DFT results

crystal & symmetry & system & theory & calculated energy band gap [eV] \\
\hline
monoclinic Ag$_2$O$_3$Te & P2$_1$/c & - & HSE12s & 3.38 \\
rhombohedral CCsO$_3$ & R-3c & (11-20) facet, 8.9 Å film & r²SCAN+D3(BJ) & 0.00 \\
Ni5GaSe2 & I4/mmm & - & MS0 & 0.00 \\
tetragonal MoPd$_7$ & I4/mmm & (100) facet, 9.7 Å film & vdW-DF3-opt2 & 0.00 \\
Ba2VSe4 & P21/m & - & r2SCAN & 0.00 \\
monoclinic O$_4$ScY & Cm & (010) facet, 7.1 Å film & HISS & 4.81 \\
monoclinic Se$_5$Tl$_2$ & C2/m & - & r2SCAN & 0.54 \\
Ba5Bi2O2 & C2/m & - & HISS & 1.56 \\